Computed values

formula & symmetry & system & theory & volume [Å³/atom] \\
\hline
AgInSeTe & R3m & -1.2% biaxial strain in the (0001) plane & MACE-MPA-0 (machine-learned potential) & 32 \\